Simulation summary

compound & case & theory & remark & common logarithm of the forward reaction rate coefficient (per second, from the adsorbed state) at 250 °C \\
\hline
amorphous Si3N4 with 4.3 NH2 and 4.3 NH per nm² & reaction [C2H3O2]* + HfI4 → I* + [C2H3O2]HfI3 at a full inhibitor layer of acetic acid (bound by AcOH + NH2* → C2H3O2* + NH3; 4.3 per nm²), 1.16 nm² cell, gas at 10 Pa & transition-state theory on ωB97M-V//r2SCAN+rVV10 & not checked against measurements; its edge-sharing tetrahedra may be unusually reactive; one patch of a glass that a learned potential made; the slab has a lower form; with estimated vibrations & -15.5 \\
amorphous SiO$_{2}$ surface bearing 4.1 OH groups per nm² & reaction [C5H9O2]* + Ru(EtCp)2 → EtCp* + [C5H9O2]Ru(EtCp) (Ru(EtCp)2 = bis(ethylcyclopentadienyl)ruthenium) at a full inhibitor layer of pivalic acid (bound by tBuCOOH + OH* → C5H9O2* + H2O; 2.8 per nm²), less one molecule per cell,, in-plane cell area 1.45 nm², pressure of the gas 10 Pa & transition-state theory on ωB97M-V//r2SCAN+rVV10 & not checked against measurements; from a constrained structure, not a true saddle; one patch of a glass that a learned potential made; the slab has a lower form; with estimated vibrations & -39.4 \\
amorphous HfO$_{2}$ surface bearing 6.7 OH groups per nm² & reaction [CH3O3S]* + Hf(NMe2)4 → NMe2* + [CH3O3S]Hf(NMe2)3* (Hf(NMe2)4 = tetrakis(dimethylamido)hafnium) at a full inhibitor layer of methanesulfonic acid (bound by MeSO3H + OH* → CH3SO3* + H2O; 4.2 per nm²), less one molecule per cell,, in-plane cell area 1.19 nm², pressure of the gas 10 Pa & transition-state theory on ωB97M-V//r2SCAN+rVV10 & not checked against measurements; from a constrained structure, not a true saddle; one patch of a glass that a learned potential made; the reference layer relaxed to a lower form; with estimated vibrations & 1.9 \\
amorphous Al$_{2}$O$_{3}$ surface bearing 7.2 OH groups per nm² & reaction SiH3(nBu) → SiH2(nBu)* + H* (SiH3(nBu) = butylsilane), in-plane cell area 1.11 nm², pressure of the gas 10 Pa & transition-state theory on HSE06-D3(BJ)//r2SCAN+rVV10 & r2SCAN+rVV10 missed its lab check on sticking probabilities; includes a surface proton's move; one patch of a glass that a learned potential made; the slab has a lower form; with estimated vibrations & 2.0 \\